| compound | space group | system | theory | result |
|---|---|---|---|---|
| ZrVTa2Ti2C6 | P3m1 | -1% biaxial strain in the (0001) plane | PBEsol | εzz (z normal to the (0001) plane) 0.655 % |
| mercury(II) telluride | P3221 | under an applied pressure of 0.5 GPa | MACE-MPA-0 (machine-learned potential) | min. optical phonon freq. at Γ (imag. as negative) 24.55 cm^-1 |
| Ta2WMoSe8 | P3m1 | - | PBE+D3(BJ) | ΔEf -0.70 eV atom⁻¹ |
| Th3Ge2 | P4/mbm | -0.75% biaxial strain in the (001) plane | PBEsol | DOS near EF (about ±0.2 eV) 0.852 states/eV per atom; E_strained − E_unstrained 1.337 meV/atom; average in-plane stress (tensile positive) -1.127 GPa |